{"compound": "Ba-Sr-Pt-Ni compound BaSrPt2Ni2", "space_group": "Imm2", "method": "HISS+SOC", "volume [Å³ per atom]": 18.8}
{"compound": "BaCaSeS", "space_group": "P1", "method": "HSE", "formation energy [eV per atom]": -2.23}
{"compound": "Cs2SrCl4", "space_group": "I4/mmm", "method": "r²SCAN", "density [g/cm³]": 2.971, "mean distance to the nearest neighbour [Å]": 2.993, "lattice constant a [Å]": 5.629, "lattice constant c [Å]": 17.47, "mean distance from the Sr site to its 6 nearest neighbours [Å]": 2.829}
{"compound": "MgZnCd5Te7", "space_group": "Cm", "method": "PET-OMAD-S (machine-learned potential)", "volume [Å³ per atom]": 33.2}